Computed values

bare Ru(0001) versus amorphous SiO2 with 4.1 OH per nm², initial uptake of pentakis(dimethylamido)tantalum after the inhibitor acetic acid (100 Pa; a layer with a one-molecule gap in each cell wherever it stays), precursor at 10 Pa by transition-state theory on r2SCAN+rVV10 (no better than guessing on published processes) (remark: this method missed its lab check on sticking probabilities; first steps on ideal surfaces, not a film's selectivity; one patch of a glass that a learned potential made; the slab has a lower form; this approach missed its lab check on selectivity; uptake on Ru(0001) is rough; uptake on SiO2 is rough) -> log10 of the Ru(0001)/SiO2 uptake rate ratio at 150 °C -19.8, log10 of the Ru(0001)/SiO2 uptake rate ratio at 250 °C -16.4